Simulation summary

compound, case, method, remark, result
Al_Si near the SiO2/Al0.25Ga0.75N polar-face interfaces, "within amorphous SiO2, 3.7 Å from interface 1 (Al0.25Ga0.75N (0001), metal face, against SiO2), 4 O neighbours at the site", HSE06 hybrid DFT, one site in one model; shallow levels aren't counted, stable charge state across the Al0.25Ga0.75N band gap -1 e
a single Ir adatom on monolayer WS2, -, DFT (PBEsol), the same calculation in r2SCAN+rVV10 missed its lab check on barriers, "Ed (hopping, easiest direction) 1.417 eV"